HSE06@PBE predicts that HfSSe (P3m1) has a calculated bandgap of 1.34 eV.

rVV10 gives Ga4TeSe3 (P3m1) a ΔE$_{f}$ of -0.48 eV/atom.